DFT results

LaRhSi3 (I4mm), (100) surface, 8.5 Å film / MACE-MPA-0 (machine-learned potential) / surface energy 1.12 J/m²
Au, slab cut parallel to the (311) plane, about 9 Å thick, with Ag for the outermost Au / PBEsol / average nearest-neighbor distance 2.804 Å / out-of-plane distance between the outermost atoms 7.114 Å / nearest-neighbour separation between a substitutional atom and the host film 2.789 Å
trigonal WMoN2 (P3m1, no. 156), neutral vacancy on the Mo sublattice (site 1 of 2), 32-atom cell / PBE / average outward relaxation of the first-neighbor shell around the defect -0.011 Å / greatest distance moved by any host atom 0.139 Å
lautite (CuAsS) (Pnma, no. 62), (100) slab, 16.9 Å film / LDA / E_vac − E_CBM 4.47 eV